{"formula": "RbLaS4", "sg": "P4/nbm", "case": "(001) surface", "xc": "r²SCAN", "surface energy [J/m²]": 0.35}
{"formula": "Zr3Ir", "sg": "I-42m", "case": "(210) surface", "xc": "r²SCAN", "work function [eV]": 3.74}
{"formula": "tetragonal cesium tetraperoxotantalate(V) (Cs3Ta(O2)4)", "sg": "I-42m", "xc": "r²SCAN", "density [g/cm³]": 5.13, "energy above competing phases [meV/atom]": 102, "cohesive energy [eV/atom]": 4.30}
{"formula": "orthorhombic Al8 Sr3", "sg": "Immm", "xc": "r²SCAN", "mean ε2 of the transitions between bands from 800 to 2500 nm": 21.9, "mean absorption of a small sphere in water from 700 to 1350 nm [μm² per μm³]": 5.9, "mean absorption of a small sphere in water from 400 to 700 nm [μm² per μm³]": 14.0}